DFT results

Within PBEsol+D3(BJ), Zn₄SSeTe₂ (P3m1) is found to have a ΔH_f of -0.4 eV per atom.

In₄Al₄NAs₇ (R3m) was studied in PBEsol, where its average volume per atom equals 24 Å³ per atom.

Within SG4, SrAgSi3 (Fmm2) is found to have an average DOS within approximately ±0.4 eV of the Fermi level of 0.253 states/eV per atom.

hexagonal gallium phosphide ((101̄0)-plane biaxial strain: -0.75%) was studied in PBEsol, where its E_strain equals 1.329 meV per atom and its ⟨σ_∥⟩ (tension positive) equals -1.426 GPa.

Hf2CN (Pmmn) was studied in PBEsol, where its ΔH_f equals -1.5 eV per atom.

Within PBEsol, MgCdHgMnO₄ (Cm) (remark: not the ground state) is found to have an average DOS within approximately ±0.2 eV of the Fermi level of 0.292 states/eV per atom, a spin polarization P close to the Fermi level of 57.94 % and a highest spin moment of any atom of 3.469 Bohr magnetons.

Within PBEsol, Ta₄AlW₅ (P4/mmm) ((001)-plane biaxial strain: -1%) is found to have an average volume per atom of 16 Å³ per atom.

Mg₂YBiO₆ (R3) was studied in PBEsol, where its incompressibility equals 127 GPa.

Within PBEsol, Mo2TiSi3 (Amm2) (+0.75% uniaxial strain along [010]) is found to have an average volume per atom of 14 Å³ per atom.

Within PBEsol, Y₂Cu₂GeSn (P6̄m2) is found to have a C33 of 101.5 GPa, a C44 of 61.40 GPa, an isotropic Poisson ratio (VRH) of 0.243, a polycrystalline longitudinal sound velocity of 4.871 km s⁻¹, a transverse elastic wave velocity in the polycrystal of 2.836 km s⁻¹ and a Debye temperature Θ_D from the average sound velocity of 346.0 K.

Within PET-OMat-S (machine-learned potential), CsAgBr₂ (R3̄m) is found to have a C11 of 15.38 GPa, a C12 of 27.68 GPa, a C13 of 15.67 GPa, a C33 of 31.24 GPa and a C44 of 5.93 GPa.

Within r2SCAN, BeZn₃Te₄ (P4̄3m) ((001)-plane biaxial strain: -1.5%) is found to have an average volume per atom of 27 Å³ per atom.